First-principles data

tetragonal Ti3Zn2Ga (110) in #123, slab thickness = 7.9 Å by hybrid DFT (HSE06) => work function φ 4.00 eV
tetragonal TiRuAgAl (100) in #119, slab thickness = 7.5 Å by r²SCAN+rVV10 => work function φ 4.24 eV
CoNi2Al2, film with its surfaces parallel to the (10-11) planes, thickness: approx. 9 Å, indexing: ordered cell, substitution: Cu for outermost Al by HSE12s (remark: doubtful) => work function φ 4.19 eV
TaCuZn2 in P4mm, (110) surface, 5.9 Å film by HISS+SOC => work function φ 4.35 eV
monoclinic Mo2ReSe6 in #8, nanosheet, 2-layer-thick film by DFT (LDA) => work function φ 4.29 eV
orthorhombic scandium monogermanide (ScGe) in #62, (001) facet, slab thickness = 10.8 Å by DFT (PBEsol) => work function φ 3.77 eV
tetragonal MoIr (110) in #123, slab thickness = 7.7 Å by DFT (PBEsol) => work function φ 4.79 eV
tetragonal Y2ZrSb3 (001) in #139, slab thickness = 9.0 Å by DFT (LDA) => work function φ 3.58 eV
TiNi4Al5 in P4/mmm, (110) surface, 6.0 Å film by r²SCAN+rVV10 => work function φ 4.63 eV
tetragonal SrPtCuAs2 (100) in #129, slab thickness = 4.3 Å by r²SCAN+SOC => work function φ 3.63 eV
orthorhombic Co5NiGa6 (010) in #65, slab thickness = 18.1 Å by SOGGA => work function φ 4.84 eV
tetragonal ZrPdAg (110) in #107, slab thickness = 9.8 Å by hybrid DFT (HSE06) => work function φ 4.17 eV
PdAuSb2, film with its surfaces parallel to the (10-10) planes, roughly 15 Å in thickness, outermost Sb sites occupied by As by TASK => work function φ 4.72 eV
hexagonal Mn2AsSb (11-20) in #187, slab thickness = 3.7 Å by PBEsol+SOC => work function φ 4.60 eV
monoclinic ruthenia (RuO2) in #12, (110) facet, slab thickness = 9.0 Å by TM => work function φ 4.60 eV; vs experiment: RuO2 (tetragonal, P42/mnm): work function 5.2 eV
orthorhombic Ba3Au (110) in #63, slab thickness = 4.2 Å by DFT (PBEsol) => work function φ 2.38 eV
La2PdGa10, (101) film, about 13 Å thick (on the ordered crystal's own axes), with In for the outermost Ga by hybrid DFT (HSE06) => work function φ 3.98 eV
tetragonal Ir8Ni (110) in #139, slab thickness = 11.4 Å by DFT (r2SCAN) => work function φ 5.62 eV
Hf3TaSe8, neutral tantalum-on-hafnium antisite (site 2 of 2) in a sheet, 36 atoms/cell by DFT (r2SCAN) => work function φ 5.11 eV
MgY2Au, film with its surfaces parallel to the (110) planes, roughly 8 Å in thickness, outermost Au sites occupied by Cu by DFT (r2SCAN) => work function φ 3.57 eV
orthorhombic Ru5Pt2 (010) in #71, slab thickness = 3.8 Å by hybrid DFT (HSE06) => work function φ 4.98 eV
HfSb2 in Pnnm, (010) surface, 11.2 Å film by DFT (PBEsol) => work function φ 4.85 eV
hexagonal CaScB4 (11-20) in #191, slab thickness = 7.9 Å by hybrid DFT (HSE06) => work function φ 3.31 eV
tetragonal Ti2In3 (110) in #83, slab thickness = 9.5 Å by r²SCAN+SOC => work function φ 4.21 eV